Computed values

With DFT (PBEsol), we obtain for the Pd_Ti× defect (site 1 of 2) in Ti2Pt3Pd3 (P6_3/mmc) (48-atom cell, from the pure elements) an E_form of 3.31 eV.

With optB86b-vdW, we obtain for the Vac_V× defect (6-fold site) in V3GaC2 (P6_3/mmc) (48-atom cell, from the pure elements) (remark: doubtful: it includes the strain energy of another functional's geometry) an E_form of 5.09 eV.

Calculations on a neutral Mo vacancy (next to 4 S and 2 Se) in TiMo3S7Se (Pm) (24-atom cell, from the pure elements) with HSE06+D3(BJ) (remark: doubtful: it includes the strain energy of another functional's geometry) yield an E_form of 6.55 eV.

With r2SCAN meta-GGA, we obtain for a neutral Mg-on-Pt antisite (next to 4 Mg and 8 Pt) in MgPt2 (I41/amd) (24-atom cell, Mg-rich) an E_form of -1.66 eV.

With r2SCAN meta-GGA, we obtain for the V_Zn× defect (5-fold site) in Ca2Zn3Ga4Sn (P-4m2) (30-atom cell, from the pure elements) an E_form of 1.06 eV.

Calculations on a neutral Ga-on-Cu antisite in CuGa2Te4 (P-42m) (28-atom cell, from the pure elements) with PET-MAD-S 1.6 (machine-learned potential) yield an E_form of -1.19 eV.

Calculations on the In_Ag× defect in Au3Ag2In (Pmmn) (24-atom cell, from the pure elements) with PET-OMat-S (machine-learned potential) yield an E_form of 0.03 eV.

With r2SCAN meta-GGA, we obtain for a neutral Co-on-Pd antisite in Co3PdNi2 (P-6m2) (54-atom cell, from the pure elements) an E_form of -0.58 eV.